According to transition-state theory on r2SCAN+rVV10 (no better than guessing on published processes), the initial uptake of MoF6 with no inhibitor on bare Pt(111) versus amorphous Si3N4 with 4.3 NH2 and 4.3 NH per nm² (p_precursor = 10 Pa) (remark: this method missed its lab check on sticking probabilities; first steps on ideal surfaces, not a film's selectivity; one patch of a glass that a learned potential made; the limits are for a further step that takes 1 s or no time; the slab has a lower form; this approach missed its lab check on selectivity; uptake on Pt(111) may be too high) has a lower limit of the common logarithm of the Pt(111)-to-Si3N4 uptake-rate ratio at 250 °C of -16.4, a lower limit of the common logarithm of the Pt(111)-to-Si3N4 uptake-rate ratio at 400 °C of -15.1, a lower limit of the common logarithm of the Pt(111)-to-Si3N4 uptake-rate ratio at 550 °C of -14.0, an upper bound on log10 of the uptake-rate ratio, Pt(111) to Si3N4, at 250 °C of -5.2, an upper bound on log10 of the uptake-rate ratio, Pt(111) to Si3N4, at 400 °C of -3.7 and an upper bound on log10 of the uptake-rate ratio, Pt(111) to Si3N4, at 550 °C of -2.4.